[PET-OMat-S (machine-learned potential)] Ge1 Na1 Sb1 (#186), (0001) in-plane biaxial strain of +1%: strain energy = 1.201 meV per atom, direction-averaged in-plane stress σip (positive for tension) = 0.664 GPa
[PBEsol] Cd1 Ge2 Se6 Sn3 (#12): density of states N(E) averaged over approximately EF ± 0.4 eV = 0.177 states/eV per atom, maximum phonon frequency at Γ (simulation cell) = 155.0 cm-1
[PET-OMat-S (machine-learned potential)] Li1 Sb1 Se2 (#166): bulk modulus K = 39 GPa
[LDA] CaY2SnO6 (R3), +4.5% biaxial strain in the (10-10) plane, other dimensions held: strain energy = 48.02 meV per atom, direction-averaged in-plane stress σip (positive for tension) = 11.56 GPa
[PET-OMAD-S (machine-learned potential)] AuCu2Zn (P4/mmm): bulk modulus K = 141 GPa
[PET-OMAD-S (machine-learned potential)] Ag3Al5 (Fmm2) (remark: without LO-TO splitting): top zone-centre optical mode = 304 cm-1
[LDA] CuScGeS4 (I-4): V/N = 21.1 Å^3/atom
[LDA] monoclinic Ga₂S₃ (#9), under uniaxial strain of -1.5% in the [010] direction: calculated smallest direct gap = 1.543 eV; vs observed: unstrained Ga2S3 (Cc): band gap 3.2 eV
[PBEsol+DMFT] B19 TiPt (#51): largest persistent d-electron local moment in the paramagnet = 0.219 μ_B, max. instantaneous d moment = 1.614 μ_B, quasiparticle mass renormalization = 1.208
[PBEsol] Al1 Au3 (#187): density of states N(E) averaged over approximately EF ± 0.2 eV = 0.209 states/eV per atom, average Fermi velocity = 8.754 10⁵ m/s, direction-averaged Drude plasma frequency = 5.878 eV, in-plane Drude plasma frequency = 5.756 eV, intraband plasma energy for polarisation parallel to the c axis = 6.114 eV, direction-averaged resistivity scaling figure of merit (ρ0λ) = 15.59 10⁻¹⁶ Ω m²
[PET-MAD-S 1.6 (machine-learned potential)] Cu2 In3 Pd1 Y3 (#189) (remark: doubtful: it relaxed to a cell whose proportions differ from the given one's by over 8%): formation energy from the elements = -0.64 eV per atom
[rigid-ion Morse (force field)] Ge1 O8 Si3 (#47): V/N = 8.6 Å^3/atom